Simulation summary

When C1 Mo1 Si1 Ta1 (space group R3m, no. 160) is calculated with LDA (remark: doubtful: it includes the strain energy of another functional's geometry), the energy of formation is -0.3 eV per atom.